First-principles data

RPBE//rev-vdW-DF2 gives CH3O on acac-precovered Ir(211) (1.6 acac/nm²) (1.82 nm² cell, acac: acetylacetonate) (remark: the same calculation in rev-vdW-DF2 missed its lab check on clean surfaces; the layer has a lower arrangement that the search missed; the search may have missed a lower arrangement of the layer; the clean surface's cell may differ in width) a coverage-induced change in adsorption energy from the clean surface (positive if weaker) of 0.13 eV.

RPBE//rev-vdW-DF2 gives chd adsorbed on Mo(110) precovered with 2.3 acac per nm² (1.75 nm² cell, acac: acetylacetonate, chd: 1,3-cyclohexadiene) (remark: the same calculation in rev-vdW-DF2 missed its lab check on clean surfaces; the layer has a lower arrangement that the search missed; the clean surface's cell may differ in width) a coverage-induced change in adsorption energy from the clean surface (positive if weaker) of 1.89 eV.